Calculated properties

* hafnium oxide covered by crystalline ruthenium, with 2 O/nm² at the interface: r²SCAN with HSE06 band edges (remark: a learned potential made the glass; doubtful) p-type Schottky barrier 3.257 eV
* F_i at the C54-TiSi2(311)/Si(111) interface, 1.3×10¹⁴ per cm²: HSE06 (remark: another sort of site lies lower; the contact is strongly strained; an idealized interface; the same calculation in r2SCAN failed its lab check) energy difference, interstitial in the Si interior minus principal interface site 1.38 eV, substitutional impurity energy in the second atomic plane of silicon, referenced to the principal interface site -0.17 eV, E_rel of the interface interstitial vs. the main interface site 0.00 eV, energy of the impurity on an interstitial site within the C54-phase TiSi2 interior, measured from the main interface site 2.26 eV
* NaNbO3/LaGaO3 on NaNbO3(001): a dielectric-dependent hybrid + SOC (remark: this method failed a lab check: barrier for electrons) electron barrier from NaNbO3 into LaGaO3 2.377 eV
* film of Gd3Si5 on AlGaSb2(001): r²SCAN with HSE06 band edges (remark: this method failed a lab check: a barrier's change between two contacts on one III–V crystal; this method failed a lab check: a barrier's change between two nitrides or other such compounds on Si or Ge; 4f levels left out) n-type Schottky barrier 0.33 eV, p-type Schottky barrier 0.52 eV